Calculated properties

Within transition-state theory with Eckart tunneling on ωB97M-V//ωB97X-D3(BJ), the gas-phase protolysis Mo((CH3)3CN)2(N(CH3)2)2 + H2O2 → Mo((CH3)3CN)2(N(CH3)2)(OOH) + HN(CH3)2 (remark: this method missed its lab check on rates; overstated, as the saddle lies below the reactants) is found to have a common logarithm of the limiting high-pressure reaction probability per collision at 100 °C of -6.2, a common logarithm of the limiting high-pressure reaction probability per collision at 200 °C of -6.4, a common logarithm of the limiting high-pressure reaction probability per collision at 300 °C of -6.5 and a common logarithm of the limiting high-pressure reaction probability per collision at 400 °C of -6.5.